Computed values

[optPBE-vdW] triclinic ordered Ta₀.₇₅Nb₀.₂₅AsO (P1): average DOS within approximately ±0.4 eV of the Fermi level = 0.405 states/eV per atom
[TM] CoBiS (Pmn21): ΔE_f = -0.27 eV per atom
[r2SCAN] wurtzite gallium phosphide, +1.5% biaxial strain in the (11-20) plane: static dielectric constant = 11.4; vs measured: unstrained GaP (zincblende, F-43m): static permittivity = 11.1 (298 K)
[HSE06] cubic Ba₂CrO₆Sb (Fm3̄m), +1.5% biaxial strain in the (111) plane: net magnetization = 0.30 μB per atom
[SevenNet-l3i5 (machine-learned potential)] orthorhombic Mg₄NiSc₄Zn (Cmmm) (remark: doubtful: it relaxed to a cell whose proportions differ from the given one's by over 8%): mean atomic volume = 21.2 Å^3/atom
[r2SCAN] tetragonal ErFe₂Si₂ (I4/mmm), +2% biaxial strain in the (001) plane (remark: doubtful): mean atomic volume = 14.9 Å^3/atom
[PBEsol] tetragonal AgCu₅Ru₂ (P4/mmm): average DOS within approximately ±0.2 eV of the Fermi level = 0.573 states/eV per atom
[PBEsol] tetragonal AsCuGa₂S₂ (I4̄m2), -2% uniaxial strain along [100]: strain energy per atom = 2.765 meV/atom, uniaxial stress σ (positive in tension) = -2.257 GPa
[LDA] tetragonal AlN₂Ti (P4/mmm): average DOS within approximately ±0.4 eV of the Fermi level = 0.263 states/eV per atom, isotropic shear modulus μ (Hill approximation) = 206.0 GPa, E_Hill = 499.4 GPa, frequency of the highest optical mode at Γ in the computed cell = 659.4 cm-1, ΔH_mix relative to AlN (Fm3̄m) and TiN (Fm3̄m) = 170.5 meV/atom, Poisson's ratio ν_H in the Hill approximation = 0.212; vs measured: Ti0.5Al0.5N (alloy): Young's modulus = 450 GPa (film, sputtered coating, approximate value, residual stress -1.5 GPa)
[PBEsol] tetragonal N₄WZn₃ (I4̄2m) (remark: doubtful): average electron effective mass = 0.65 m0
[r2SCAN] tetragonal Cl₅Cs₄Tl (I4) (remark: doubtful): harmonic average of the effective mass of holes over crystal directions = 2.237 m0
[HSE06] Li2HgSnSeTe3 (Cm): ΔE_f = -0.64 eV per atom
[r2SCAN] cubic FeHfInIr (F4̄3m), -1.2% biaxial strain in the (110) plane: minimum optical phonon frequency ω_min at the Γ point (imaginary modes negative) = 161.5 cm-1
[PBEsol] α-OsP4 (P21/c): theoretical E_g = 0.55 eV; vs measured: band gap = 0.4 eV (r, CdP4 type, powder, 300 to 500 K, thermal gap, twice the resistivity activation energy, resistivity vs temperature)
[HSE12s] Ca2ZnSn (P4/mmm): minimum optical phonon frequency ω_min at the Γ point (imaginary modes negative) = 38.07 cm-1
[PET-OMAD-S (machine-learned potential)] orthorhombic Al₂InP₃ (Imm2): θ_D from elastic constants = 394.9 K